## a-Hf0.6Ta0.4O1.6N0.4–4H-SiC interface
r2SCAN results
remark: a learned potential made the glass
insulator mass density ρ: 8.75 g/cm³
electronic contribution to the insulator's dielectric constant: 4.81

## Mg(0001)/Sb2Se3(100) stack
r2SCAN+rVV10 with HSE06 band edges results
remark: this method failed a lab check: a barrier's change between two metals on one substrate
electron Schottky barrier: 0.309 eV
hole Schottky barrier: 1.03 eV

## Pt3Hf/a-Al2O3 stack
r2SCAN results
remark: a learned potential made the glass; this method failed a lab check: effective work function on HfO₂
effective workfunction Φ_eff: 4.89 eV

## Ge2Sb2Te5(0001)/SrS2(100) interface
r2SCAN+rVV10 results
W_sep: 0.414 J/m²
shortest nearest-neighbor distance across the interface: 3.29 Å
interfacial dipole energy: 0.139 eV

## Zr5As2Te4 in bilayer form
r2SCAN+rVV10 results
remark: this method failed a lab check: work of separation
work of separation W_sep: 0.382 J/m²

## InAs(110)/c-BN(110)
r2SCAN+rVV10 with HSE06 band edges results
valence band discontinuity ΔEv (positive if higher in the film): 1.93 eV
conduction band discontinuity ΔEc (positive if higher in the film): -3.57 eV

## Sn(110)/Pm(0001) interface
r2SCAN+rVV10 results
W_sep: 2.71 J/m²
shortest nearest-neighbor distance across the interface: 3.08 Å
contact potential difference: 1.22 eV

## R-3m KPrS2(0001) on Fd-3m Ge(110), fit 2
r2SCAN+rVV10 with HSE06 band edges results
remark: 4f levels left out
valence band discontinuity ΔEv (positive if higher in the film): -0.447 eV
conduction band discontinuity ΔEc (positive if higher in the film): 1.96 eV

## β-Al0.75In0.5Ga0.75O3/β-Al1.25In0.25Ga0.5O3 heterostructure on a (−201) β-Ga2O3 substrate
a dielectric-dependent hybrid + spin-orbit coupling results
conduction band discontinuity ΔEc (positive if higher in the second layer): 0.550 eV
calculated energy gap of the first layer: 4.97 eV
calculated energy gap of the second layer: 5.96 eV

## CoPt(001)/MgAl2Se4(0001) interface, lattice match 2
r2SCAN+rVV10 results
remark: this method failed a lab check: work of separation
W_sep: 0.679 J/m²

## P63/m Si3N4(0001) on Fm-3m CeO2(111)
r2SCAN+rVV10 results
W_sep: 3.10 J/m²
shortest nearest-neighbor distance across the interface: 1.66 Å
interfacial dipole energy: 1.57 eV

## P42/mnm FeF2(110) on P3221 SiO2(01-11)
r2SCAN+rVV10 with HSE06 band edges results
valence band discontinuity ΔEv (positive if higher in the film): 3.56 eV
conduction band discontinuity ΔEc (positive if higher in the film): -0.592 eV

## FeNi(001)/MgS(100) stack
r2SCAN+rVV10 with HSE06 band edges results
remark: this method failed a lab check: a barrier's change between two metals on one substrate
electron Schottky barrier: 0.386 eV
hole Schottky barrier: 3.45 eV

## SrN2O6(100)/RbI(100)
r2SCAN+rVV10 with HSE06 band edges results
valence band discontinuity ΔEv (positive if higher in the film): -2.75 eV
conduction band discontinuity ΔEc (positive if higher in the film): -1.57 eV

## In0.9375Al0.0625As/In0.625Al0.375As0.3125P0.6875 heterostructure on a (001) InP substrate
HSE06 + spin-orbit coupling results
conduction band discontinuity ΔEc (positive if higher in the second layer): 0.725 eV
valence band discontinuity ΔEv (positive if higher in the first layer): 0.495 eV
calculated energy gap of the first layer: 0.465 eV
calculated energy gap of the second layer: 1.69 eV

## Ti4O5(101)/LuTaO4(010) stack
r2SCAN+rVV10 with HSE06 band edges results
remark: this method failed a lab check: a barrier's change between two metals on one substrate
electron Schottky barrier: 1.11 eV
hole Schottky barrier: 4.59 eV